initially bare Al(110), then modified (added Cl: 6.7 per nm²), recoil ejection of Cl from the surface, kick along the outward normal to the Cl atom, which has 1 Cl-Al bond to the surface and is outermost, 0.90 nm² cell at 0 K, one trajectory after a recoil of 4.793 eV; r2SCAN molecular dynamics; kinetic energy of the Cl along the normal (at 10.3 fs): 4.02 eV; kinetic energy of the Cl along the normal (at 22.6 fs): 2.96 eV; kinetic energy of the Cl along the normal (at 37.05 fs): 2.10 eV; kinetic energy of the Cl along the normal (at 51.19 fs): 1.55 eV; kinetic energy of the Cl along the normal (at 71.23 fs): 1.08 eV; kinetic energy of the Cl along the normal (at 94.31 fs): 0.82 eV